DFT results

TM run on SnPb2STeSe (C2) (remark: doubtful: the cell and its end members may not have kept one structure) finished: energy relative to the composition-weighted average of Pb2SnSSe2 and Pb2SnSTe2 in their Imm2 forms = 13.89 meV per atom